DFT results

The 12 O atoms (those within 4 Å of the defect) at an O vacancy (charge +2; the missing O was bonded to 2 Ga and 1 Zn; nearest metals Ga at 2.1 Å, Zn at 2.2 Å, Ga at 2.6 Å, Zn at 3.0 Å and In at 3.2 Å) in amorphous form of InGaZnO₄ was studied in DFT (r2SCAN) (remark: not checked against measurements; a learned potential made the glass; without the cell's charged background, about 0.2 eV higher per unit of positive charge), where its mean initial-state O 1s core-level shift (CLS) in binding energy vs. the same atoms without the defect equals 0.33 eV.